Calculated properties

The (010) surface of Ni3Cu7 (C2/m) (7.1 Å film) was studied in EAM (force field), where its γ_surf equals 2.39 J/m². Within r²SCAN, As substituting for Al in TiCu2Al (Fm-3m) (1 in 8) is found to have a lattice parameter a of 5.988 Å, an average bond length at the dopant site (8 nearest neighbors) of 2.669 Å and a relative change in volume per atom of 0.382 %. Within r²SCAN, the (100) surface of tetragonal hafnium niobium nitride (HfNb2N) (P4/nmm) (8.1 Å film) is found to have a DOS within ~0.2 eV of E_F of 0.714 states/eV per atom. Sodium incorporated on the calcium sublattice in tetragonal calcium ruthenium nickel silicide (CaRuNiSi2) (I-4m2) (1 in 5) was studied in PET-MAD-S 1.6 (machine-learned potential), where its substitution energy E_sub equals 1.55 eV.